compound & case & theory & remark & ¹⁷O quadrupolar coupling constant C_Q [MHz] & η (EFG) \\
\hline
amorphous InGaZnO₄ generated with a cooling rate of 270 K/ps & O atom (bonded to 3 In and 1 Zn at 2.05 to 2.24 Å), quenched, defect-free, sample ID 8 & r2SCAN & such values missed their lab check; a learned potential made the glass; the sign means little, as η is near 1 & -2.42 & 0.98 \\